Computed values

DFT (r2SCAN) predicts that the (110) surface of Ni2PdCo (space group P4/mmm) (thickness t = 5.4 Å) has a net magnetic moment of 1.00 μB/atom. hybrid DFT (HSE06) gives the (100) surface of Ba8Ca (space group I4/mmm) (12.8 Å film) a work function of 2.31 eV. hybrid DFT (HSE06) gives a Ga-on-In substitution (GaIn) in Al4InP3Sb2 (space group R3m) (1 in every 4 substituted) a substitution energy of -0.18 eV. DFT (r2SCAN) gives a Pb-on-Si substitution (PbSi) (6-fold site) in Ni4ZrSc2Si4 (space group Immm) (1 in every 16 substituted) a substitution energy of 2.68 eV.